a shorted capacitor of tetragonal (P4mm) KNbO3 (001) between VN(001) electrodes, 17 cation planes thick, ending in NbO2, rock-salt VN strained to fit the film, abrupt single-domain model, at the interface that the polarization points away from
functional: r2SCAN+rVV10
remark: not checked against measurements
areal number density of film O to electrode V contacts: 12.7 per nm²
min. contact length (film O to electrode V): 2.16 Å
average O(film)–V(electrode) contact distance: 2.16 Å
areal number density of film Nb to electrode N contacts: 6.3 per nm²
closest Nb(film)···N(electrode) contact: 2.24 Å
average Nb(film)–N(electrode) contact distance: 2.24 Å

short-circuited VN(111)/ZrO2(111)/VN(111) capacitor with a ferroelectric Pca2_1 film and N-terminated electrodes, 6 cation planes thick, rock-salt VN strained to fit the film, abrupt single-domain model, polarization counted from cubic fluorite, at the interface that the polarization points toward
functional: r2SCAN+rVV10
remark: not checked against measurements; the electrode is strained by up to 6.5%; an electrode reconstructed
areal number density of film O to electrode V contacts: 4.4 per nm²
min. contact length (film O to electrode V): 1.75 Å
average O(film)–V(electrode) contact distance: 1.83 Å
areal number density of film Zr to electrode N contacts: 6.6 per nm²
closest Zr(film)···N(electrode) contact: 2.19 Å
average Zr(film)–N(electrode) contact distance: 2.25 Å

a shorted capacitor of tetragonal (P4mm) BaTiO3 (001) between V(001) electrodes, 16 cation planes thick, ending in TiO2 below and BaO above, bcc V strained to fit the film, abrupt single-domain model, polarized away from the top interface, reached by spontaneous reversal from the opposite polarity, at the interface that the polarization points toward
functional: r2SCAN+rVV10
remark: not checked against measurements; the electrode is strained by up to 5.9%
areal number density of film O to electrode V contacts: 12.7 per nm²
min. contact length (film O to electrode V): 1.93 Å
average O(film)–V(electrode) contact distance: 1.93 Å
areal number density of film Ti to electrode V contacts: 31.8 per nm²
min. contact length (film Ti to electrode V): 2.76 Å
average Ti(film)–V(electrode) contact distance: 2.89 Å

short-circuited capacitor of tetragonal P4mm BaTiO3(001) with VN(001) electrodes, 17 cation planes thick, ending in TiO2, rock-salt VN strained to fit the film, abrupt single-domain model, at the interface that the polarization points away from
functional: r2SCAN+rVV10
remark: not checked against measurements
areal number density of film O to electrode V contacts: 12.7 per nm²
min. contact length (film O to electrode V): 2.03 Å
average O(film)–V(electrode) contact distance: 2.03 Å
areal number density of film Ti to electrode N contacts: 6.4 per nm²
closest Ti(film)···N(electrode) contact: 2.08 Å
average Ti(film)–N(electrode) contact distance: 2.08 Å

shorted Hf0.5Zr0.5O2 FeCAP (Pca21 phase, (001) orientation) with VN(110) on both sides, 8 cation planes thick, ordered alloy, rock-salt VN strained to fit the film, single domain, polarization counted from cubic fluorite, at the interface that the polarization points away from
functional: r2SCAN+rVV10
remark: not checked against measurements; the electrode is strained by up to 6.4%; an electrode reconstructed; an interface reacted; the film reconstructed here
areal number density of film O to electrode V contacts: 16.4 per nm²
min. contact length (film O to electrode V): 1.92 Å
average O(film)–V(electrode) contact distance: 2.07 Å
areal number density of film Zr to electrode N contacts: 5.0 per nm²
closest Zr(film)···N(electrode) contact: 1.95 Å
average Zr(film)–N(electrode) contact distance: 2.31 Å

Pca21 Hf0.5Zr0.5O2(001) capacitor with VO2-terminated SrVO3(001) electrodes under short-circuit boundary conditions, 8 cation planes thick, ordered alloy, cubic perovskite SrVO3 strained to fit the film, abrupt single-domain model, polarization counted from cubic fluorite, at the interface that the polarization points away from
functional: r2SCAN+rVV10
remark: not checked against measurements; the electrode is strained by up to 6.8%; an electrode reconstructed
areal number density of film O to electrode V contacts: 7.6 per nm²
min. contact length (film O to electrode V): 1.79 Å
average O(film)–V(electrode) contact distance: 1.79 Å
areal number density of film Hf to electrode O contacts: 3.8 per nm²
closest Hf(film)···O(electrode) contact: 2.36 Å
average Hf(film)–O(electrode) contact distance: 2.36 Å